Simulation summary

According to HSE06, Gd2O2(CO3) in Cmcm has a calculated band gap Eg of 5.8 eV. At the r2SCAN level, Yb(CH3ON)2(HCO2)3 in C2 shows a shear elastic modulus of 16.3 GPa, a Young's modulus of elasticity of 43.1 GPa, a Poisson's coefficient ν of 0.32, a crystallographic density Dx of 2.73 g cm⁻³, a modulus of hydrostatic compression of 38.4 GPa and a universal anisotropy factor AU of 0.61. At the r2SCAN level, Cu9Zn2Ga in P4/mmm shows a Cu 3d partial density of states at the Fermi level per eV per Cu atom of 0.095, a Zn 3d partial density of states at the Fermi level per eV per Zn atom of 0.007, a Ga 4s partial density of states at the Fermi level per eV per Ga atom of 0.075 and a Ga 4p partial density of states at the Fermi level per eV per Ga atom of 0.48. According to r2SCAN, Sr2Pd6As in C2/m (remark: metallic, and in good metals electrons carry most of the heat) has a B/G of 3.40, a longitudinal wave velocity of 4.05 km/s, a shear sound velocity of 1.86 km/s, a mean sound velocity vm of 2.10 km/s, a Debye temperature of 234 K and a minimum lattice thermal conductivity of 0.61 W/m·K. According to r2SCAN+rVV10, C10H10N2O8S2Zn in P-1 has a shear elastic modulus of 10.1 GPa, a Young's modulus of elasticity of 26.4 GPa, a Poisson's coefficient ν of 0.30, a crystallographic density Dx of 2.10 g cm⁻³, a modulus of hydrostatic compression of 19.1 GPa and a universal anisotropy factor AU of 3.0. According to r2SCAN+rVV10, KNaPt(CN)4·3H2O in Cc has a shear elastic modulus of 9.4 GPa, a Young's modulus of elasticity of 25.1 GPa, a Poisson's coefficient ν of 0.34, a crystallographic density Dx of 2.79 g cm⁻³, a modulus of hydrostatic compression of 25.8 GPa and a universal anisotropy factor AU of 1.0. According to r2SCAN, TiSnF6 in C2/m has a volume per atom of 18 Å³ per atom. According to r2SCAN, LaRh2GeSb in P4/nmm has a R at λ = 450 nm of 43 %, a R at λ = 550 nm of 40 %, a R at λ = 633 nm of 47 % and a R at λ = 650 nm of 48 %. According to r2SCAN, Sc4CoNi2 in R-3m (remark: metallic, and in good metals electrons carry most of the heat) has a B/G of 2.05, a longitudinal wave velocity of 5.48 km/s, a shear sound velocity of 2.98 km/s, a mean sound velocity vm of 3.32 km/s, a Debye temperature of 382 K and a minimum lattice thermal conductivity of 0.95 W/m·K. According to r2SCAN, Ta3W3Mo2 in Immm has an ε′(633 nm) of -2.6 and an Im(ε) at 633 nm of 25. At the r2SCAN level, CsLiMnS2 in I-4m2 shows a splitting between the top valence band and the next same-spin band of 0.55 eV. According to r2SCAN, CoPd6Zn in P4/mmm has a Co 3d partial density of states at the Fermi level per eV per Co atom of 1.00, a Pd 4d partial density of states at the Fermi level per eV per Pd atom of 0.95 and a Zn 3d partial density of states at the Fermi level per eV per Zn atom of 0.011. At the HSE06 level, C9H12N2O3 in P-1 shows a calculated band gap Eg of 4.5 eV. According to r2SCAN shifted to the HSE06 gap, La2ScGaO6 in P21/c has an optical absorption edge at 1 μm⁻¹ (direct transitions only) of 6.34 eV, a calculated onset energy in excess of the band gap Eg of 0.19 eV, an optical absorption edge at 10 μm⁻¹ (direct transitions only) of 6.52 eV, an α at 589 nm (direct transitions only) of 0.00 per μm and a limiting efficiency of a 0.5-micrometre-thick solar cell based on the direct absorption spectrum of 0.0 %. According to r2SCAN+SOC, Na4SrHg3F12 in Im-3 has a SO split-off energy of 0.026 eV, a valence-band spin splitting of 0.00 meV, a linear-in-k valence-band spin-splitting parameter of 0.00 eV Å, a conduction-band spin splitting Δc of 0.00 meV and a conduction-band spin-splitting constant α of 0.00 eV Å. According to r2SCAN+U, CaV4O10 in Pmm2 has a volume per atom of 13 Å³ per atom.